First-principles data

| Crystal | Space group | Functional | Result |
|---|---|---|---|
| I4/mmm Li2CN2(101) on P63/mmc MoTe2(0001) | - | r²SCAN+rVV10 | work of separation 0.258 J m-2; shortest film–substrate distance 3.03 Å; interface dipole potential -0.232 eV |
| Fe2MnGe | No. 225 | revTPSS | calculated band-gap energy 0.00 eV |